Simulation summary

crystal & method & remark & ΔH$_{TS}$ (298 K, singlet, step 1 of 2, vs. separated reactants) [kJ mol⁻¹] \\
\hline
gas-phase ligand exchange Ir(EtCp)(CO)2 + AlH3 → IrH(CO)2 + AlH2(EtCp) & r²SCAN-D4//ωB97X-D3(BJ) & not checked against measurements; one step's saddle wasn't found in DFT & 16.7 \\